Calculated properties

r2SCAN predicts that HoPdZn (P-62m) has a real relative permittivity (n² − k²) at 633 nm of -7.7 and an ε2 at 633 nm of 12.